DFT results

Pd3Pt3In2 [Pmmm, #47] / DFT (r2SCAN) / g(E_F) 0.81 per eV per atom